First-principles data

* LaCo2P [Cmmm], NM calculation: DFT-r2SCAN density of states within about 0.4 eV of the Fermi level 0.717 states/eV per atom
* FeSi5 [I4/mcm]: HSE12 density of states within about 0.4 eV of the Fermi level 0.295 states/eV per atom